r2SCAN+D3(BJ) gives MgGeP2O8 [C2/m, no. 12] (+1% uniaxial strain along [001]) a mean atomic volume of 10.4 A^3/atom.
r²SCAN predicts that Sc4SnB2Se [P-6m2, no. 187] has a ρ of 4.424 g/cm^3, a ⟨d_NN⟩ of 2.573 angstrom, a lattice parameter along the a axis of 3.490 angstrom, a length of lattice vector c of 14.21 angstrom and an average nearest-neighbor distance at the 6-coordinate B site of 2.445 angstrom.